{"compound": "AuV2S4(031) slab", "space_group": "Imm2", "system": "terminated by S over S and V", "method": "r²SCAN", "E_vac − E_F [eV]": 5.7}
{"compound": "Fe5Al4Si(001) slab", "space_group": "P4/mmm", "system": "terminated by Al over Fe, Al and Fe", "method": "r²SCAN", "E_vac − E_F [eV]": 4.3}